First-principles data

1. amorphous HfO2 with an unpassivated surface, etch step CHF3(g) → CF2 (near the surface, with no covalent bond to it) + F (on 1 Hf) + H (on 1 O) (CHF3 breaking its C-F bond), 1.19 nm^2 surface supercell: transition-state theory on rev-vdW-DF2//r2SCAN+rVV10 (remark: not checked against measurements; one patch of a glass that a learned potential made) log10 of the rate of passing over the activation barrier in s⁻¹ per available site, gas reactant at 1 Torr, 250 °C 4.5, log10 of the rate of passing over the activation barrier in s⁻¹ per available site, gas reactant at 1 Torr, 600 °C 3.7, common logarithm of the elementary-step rate constant in s⁻¹ at 25 °C, referenced to the adsorbed state 6.5, common logarithm of the elementary-step rate constant in s⁻¹ at 250 °C, referenced to the adsorbed state 9.2, common logarithm of the elementary-step rate constant in s⁻¹ at 600 °C, referenced to the adsorbed state 10.7